When the removal of one surface atom as PdF2(g) on Pd(111) slab, initially bare, with F surface coverage of 7.6 atoms per square nanometre (0.79 nm² surface cell) is calculated with r2SCAN+rVV10 (remark: not checked against measurements; a rebuilt layer, which a real surface needn't reach; an upper bound; its electronic state is in doubt; r2SCAN+rVV10's magnetism here may be an artefact), the lowest removal energy found among the sites, with any ligands supplied by the surface is 3.98 eV.

When the removal of one surface atom as H2O(g) on fluorinated monoclinic HfO2(001), with 7.6 bridging F per nm², after adsorbing 3.8 HF per nm² (1.05 nm² cell) is calculated with RPBE//r2SCAN+rVV10 (remark: not checked against measurements; an upper bound; the starting surface has a lower form), the lowest removal energy found among the sites, with any ligands supplied by the surface is 1.06 eV.